Task: estimate the DFT (r2SCAN) result for SrMnS2 [Cmcm].
Answer: distance between the nearest manganese and sulfur atoms 2.37 Å and distance between the nearest strontium and sulfur atoms 3.01 Å

Task: estimate the r²SCAN shifted to the HSE06 gap result for Li4CaCu3F12 [Im-3].
Answer: energy at which direct absorption first reaches 10 per micrometre 7.72 eV, α_dir(589 nm) 0.00 per μm and ideal solar cell efficiency η (thickness L = 0.5 μm, direct absorption) 0.0 %

Task: estimate the r²SCAN+rVV10 shifted to the HSE06 gap result for orthorhombic RbAgBrCl [Cmcm].
Answer: energy at which direct absorption first reaches 1 per micrometre 3.99 eV, calculated excess of the optical onset over the energy gap 0.83 eV, energy at which direct absorption first reaches 10 per micrometre 4.62 eV, α_dir(589 nm) 0.00 per μm and ideal solar cell efficiency η (thickness L = 0.5 μm, direct absorption) 0.1 %

Task: estimate the DFT (r2SCAN) result for hexagonal Cr2ZnC [P6_3/mmc].
Answer: plasma frequency ωp 3.02 eV, Fermi velocity vF (rms) 2.79 ×10⁵ m/s, ρλ 15.5 ×10⁻¹⁶ Ω m², plasma frequency along the direction where it is lowest 1.23 eV, highest plasma frequency ωp in any direction 3.60 eV and resistivity–mean free path product along the best axis 11.0 ×10⁻¹⁶ Ω m²